| Crystal | Space group | Functional | Result |
|---|---|---|---|
| CmHBr2 | P63/mmc | r2SCAN+rVV10 | mean on site force constant (Cm) 170 N/m; mean on site force constant (H) 64 N/m; mean on site force constant (Br) 72 N/m |
| Hg3HfSe2Cl6 | P21/c | r2SCAN+rVV10 | mean on site force constant (Hg) 108 N/m; mean on site force constant (Hf) 227 N/m; mean on site force constant (Se) 154 N/m; mean on site force constant (Cl) 69 N/m |
| U(PO4)Cl | Cmcm | r2SCAN+U | mean on site force constant (U) 285 N/m; mean on site force constant (P) 971 N/m; mean on site force constant (O) 320 N/m; mean on site force constant (Cl) 63 N/m |
| tetragonal spinel CuCr2O4 | - | r2SCAN+U | mean on site force constant (Cu) 108 N/m; mean on site force constant (Cr) 373 N/m; mean on site force constant (O) 228 N/m |
| Hf6Co16Si7 | Fm-3m | r2SCAN | mean on site force constant (Hf) 178 N/m; mean on site force constant (Co) 208 N/m; mean on site force constant (Si) 200 N/m |
| ordered AgInTe1.5S0.5 | C2 | r2SCAN+rVV10 | mean on site force constant (Ag) 49 N/m; mean on site force constant (In) 122 N/m; mean on site force constant (Te) 110 N/m; mean on site force constant (S) 120 N/m |
| TeO2 | C2/c | r2SCAN+rVV10 | mean on site force constant (Te) 399 N/m; mean on site force constant (O) 218 N/m |
| SrAgBiSe3 | P21/m | r2SCAN+rVV10 | mean on site force constant (Ag) 54 N/m; mean on site force constant (Sr) 56 N/m; mean on site force constant (Bi) 83 N/m; mean on site force constant (Se) 75 N/m |
| orthorhombic CdP2 | - | r2SCAN | mean on site force constant (Cd) 91 N/m; mean on site force constant (P) 193 N/m |
| CaSeO4·2H2O | C2/c | r2SCAN+rVV10 | mean on site force constant (Ca) 130 N/m; mean on site force constant (H) 268 N/m; mean on site force constant (Se) 975 N/m; mean on site force constant (O) 366 N/m |
| ordered Hg0.2Cd0.8Te | R3m | r2SCAN+rVV10 | mean on site force constant (Hg) 63 N/m; mean on site force constant (Cd) 77 N/m; mean on site force constant (Te) 103 N/m |
| Ca2ZrWO6 | P21/c | r2SCAN+U | mean on site force constant (Ca) 114 N/m; mean on site force constant (Zr) 368 N/m; mean on site force constant (W) 466 N/m; mean on site force constant (O) 185 N/m |
| Y2Se3 | Fddd | r2SCAN+rVV10 | mean on site force constant (Y) 126 N/m; mean on site force constant (Se) 99 N/m |
| YVO3 | C2/c | r2SCAN+U | mean on site force constant (Y) 204 N/m; mean on site force constant (V) 329 N/m; mean on site force constant (O) 185 N/m |
| YNbN2 | P63/mmc | r2SCAN | mean on site force constant (Y) 266 N/m; mean on site force constant (Nb) 342 N/m; mean on site force constant (N) 228 N/m |
| X1-Gd2SiO5 | - | r2SCAN | mean on site force constant (Gd) 216 N/m; mean on site force constant (Si) 748 N/m; mean on site force constant (O) 255 N/m |
| HfTe3 | P21/m | r2SCAN+rVV10 | mean on site force constant (Hf) 149 N/m; mean on site force constant (Te) 96 N/m |
| V3Sn | Pm-3n | r2SCAN | mean on site force constant (V) 139 N/m; mean on site force constant (Sn) 200 N/m |
| C15 LaAl2 | - | r2SCAN | mean on site force constant (La) 86 N/m; mean on site force constant (Al) 77 N/m |
| Ag2TeO5 | Cc | r2SCAN | mean on site force constant (Ag) 196 N/m; mean on site force constant (Te) 616 N/m; mean on site force constant (O) 207 N/m |
| PrCd3P3 | P63/mmc | r2SCAN | mean on site force constant (Pr) 92 N/m; mean on site force constant (Cd) 79 N/m; mean on site force constant (P) 124 N/m |
| Sr2BiFeO6 | P21/c | r2SCAN+U | mean on site force constant (Sr) 107 N/m; mean on site force constant (Bi) 467 N/m; mean on site force constant (Fe) 209 N/m; mean on site force constant (O) 145 N/m |
| Bi2MgPdO6 | P21/c | r2SCAN | mean on site force constant (Bi) 165 N/m; mean on site force constant (Mg) 143 N/m; mean on site force constant (Pd) 592 N/m; mean on site force constant (O) 164 N/m |
| MnMo2O8 | P-1 | r2SCAN+U+rVV10 | mean on site force constant (Mn) 455 N/m; mean on site force constant (Mo) 774 N/m; mean on site force constant (O) 273 N/m |
| Mn2Au | I4/mmm | r2SCAN | mean on site force constant (Mn) 109 N/m; mean on site force constant (Au) 116 N/m |
| KGd2CuSe4 | Cmcm | r2SCAN+rVV10 | mean on site force constant (K) 35 N/m; mean on site force constant (Gd) 119 N/m; mean on site force constant (Cu) 59 N/m; mean on site force constant (Se) 102 N/m |
| LiSr2SiO4F | P21/m | r2SCAN | mean on site force constant (Li) 66 N/m; mean on site force constant (Sr) 114 N/m; mean on site force constant (Si) 776 N/m; mean on site force constant (O) 262 N/m; mean on site force constant (F) 74 N/m |
| Cs2NaErF6 | Fm-3m | r2SCAN | mean on site force constant (Cs) 41 N/m; mean on site force constant (Na) 50 N/m; mean on site force constant (Er) 310 N/m; mean on site force constant (F) 78 N/m |
| Ca2W3O8 | Cm | r2SCAN+U | mean on site force constant (Ca) 143 N/m; mean on site force constant (W) 600 N/m; mean on site force constant (O) 230 N/m |
| spinel Co2SiO4 | - | r2SCAN+U | mean on site force constant (Co) 190 N/m; mean on site force constant (Si) 626 N/m; mean on site force constant (O) 267 N/m |
| BaO2 | Pnma | r2SCAN | mean on site force constant (Ba) 106 N/m; mean on site force constant (O) 175 N/m |
| Rb2CuCl3 | Pnma | r2SCAN+rVV10 | mean on site force constant (Rb) 37 N/m; mean on site force constant (Cu) 41 N/m; mean on site force constant (Cl) 53 N/m |